DFT results

1. amorphous InGaZnO<sub>4</sub> with a low mass density of 4.75 g cm⁻³, H atom (of a hydroxyl; nearest O at 0.963 and 3.31 Å; its O has Zn at 1.96 Å (which has 4 O), Zn at 2.02 Å (4 O), In at 2.52 Å (5 O)) at interstitial H (charge +1; as a hydroxyl; nearest metals Zn at 2.6 Å, Zn at 2.6 Å and In at 3.1 Å): r2SCAN (remark: such values missed their lab check, which had only other elements; a learned potential made the glass) ²H C_Q 0.312 MHz, quadrupolar asymmetry parameter η<sub>Q</sub> 0.03
2. amorphous In-Ga-Zn oxide (In:Ga:Zn = 2:1:1), H atom (neighbours Ga at 1.60 Å (which has 3 O), In at 2.21 Å (4 O); nearest O at 2.82 and 2.87 Å) at an O vacancy holding one H (charge +1; as H on metal; the missing O was bonded to 1 In, 1 Ga and 1 Zn; nearest metals Ga at 1.8 Å, In at 2.3 Å, Zn at 2.6 Å, Ga at 3.3 Å and Zn at 3.5 Å): LAK on r2SCAN geometries (remark: such values missed their lab check, which had only other elements; a learned potential made the glass) ²H C_Q 0.070 MHz, quadrupolar asymmetry parameter η<sub>Q</sub> 0.22